- CdPdAu6 (space group I4/mmm, no. 139), pressurized to 4 GPa: DFT-LDA atomic volume 16.3 A^3/atom
- Mg2Y6Ga3Si (space group I4mm): HISS atomic volume 23.9 A^3/atom